Simulation summary

Task: estimate the HSE06 result for AlS (space group P63/mmc).
Answer: magnetization M 0.0 μB/atom

Q: What does r2SCAN+rVV10 give for tetragonal TlInTe2 (space group I4/mcm)?
A: The magnetization M is 0.0 μB/atom.

Task: estimate the r²SCAN result for Ti3O4 (space group Pnma).
Answer: magnetization M 0.0 μB/atom

Q: What does r²SCAN give for Co₂CrMgP₂ (space group P2₁/m, no. 11)?
A: The magnetization M is 0.0 μB/atom.

Q: What does HSE06 give for O₇Sb₂Sr₂ (space group Fd3̄m, no. 227)?
A: The magnetization M is 0.0 μB/atom.

Task: estimate the HSE06+D3 result for Ag₂O₂Pt (space group Immm, no. 71).
Answer: magnetization M 0.0 μB/atom

Task: estimate the HSE06+D3 result for BiSe (space group R3̄m, no. 166).
Answer: magnetization M 0.0 μB/atom

Q: What does rev-vdW-DF2 give for HfInS₂ (space group P6₃/mmc, no. 194) (remark: the magnetic order is undecided)?
A: The magnetization M is 0.0 μB/atom.